PBE+rVV10L run on ordered Ta0.5Nb0.5Se0.75S0.25Te, 2D form (remark: doubtful: it includes the strain energy of another functional's geometry) finished: mixing enthalpy ΔH_mix with respect to TaNbSe2Te2 and TaNbS2Te2 in the same 2D structure = -0.737 meV atom⁻¹